{"formula": "trigonal BaTiAs2O8", "sg": "#147", "xc": "r2SCAN meta-GGA", "heat of formation [eV per atom]": -2.31}
{"formula": "rhombohedral CaLi4Sb2", "sg": "#166", "xc": "SevenNet-0 (machine-learned potential)", "heat of formation [eV per atom]": -0.76}